PBEsol predicts that aluminum substituting for silicon at the (211) twin boundary in C11b WSi2 (one solute atom per 0.85 nm²) (remark: not checked against measurements) has a Rice-Wang change in the work of separation per solute atom (negative if embrittling) (solute at its most stable site on either fracture surface) of 0.59 eV.